[DFT (r2SCAN)] ordered Mg₀.₅Zn₀.₅Te in No. 156: refractive index for light polarized perpendicular to the c axis = 2.518, index of refraction for c-polarized light = 2.483
[DFT (r2SCAN)] Mg₂O₄Si in No. 36: n (E ∥ a) = 1.778, refractive index for light polarized along the b axis = 1.749, index of refraction for c-polarized light = 1.742 [measured: Mg2O4Si (olivine): refractive index = 1.651 (at 589 nm, mean index)]